compound & system & method & remark & molecular adsorption energy (negative if bound) [eV] \\
\hline
clean copper (111) surface & dicarbonyl(cyclopentadienyl)(ethyl)ruthenium adsorbed on a full inhibitor layer of aniline (bound by aniline → C6H6N* + ½ H2; 5.4 per nm²), less one molecule per cell,, 1.48 nm² cell & optB88-vdW//r²SCAN+rVV10 & not checked against measurements & -0.75 \\
amorphous HfO2 with 6.7 OH per nm², carrying the product of O-H* + Ru(cymene)(chd) → O-Ru(cymene)(chd·H)* & H2 adsorbed, 1.19 nm² cell & ωB97M-V//r²SCAN+rVV10 & not checked against measurements; one patch of a glass that a learned potential made & -0.16 \\
(101) surface of α-cristobalite SiO₂ with an areal chlorine density of 4.9 nm⁻² & methoxo(methyl)bis(methylcyclopentadienyl)hafnium adsorbed, 1.63 nm² cell & HSE06-D3(BJ)//r²SCAN+rVV10 & not checked against measurements & -0.75 \\
clean (100)-oriented TiN surface & MoO2Cl2 adsorbed on a full inhibitor layer of benzaldehyde (bound by benzaldehyde → benzaldehyde*; 2.2 per nm²), less one molecule per cell,, 1.78 nm² cell & rev-vdW-DF2//r²SCAN+rVV10 & not checked against measurements & -4.05 \\
bare W(110) & H2O adsorbed on a full inhibitor layer of CF3COOH (bound by CF3COOH → C2OF3* + O* + ½ H2; 3.4 per nm²), 1.48 nm² cell & r²SCAN+rVV10 & this method missed its lab check on layers' densities and losses & -0.91 \\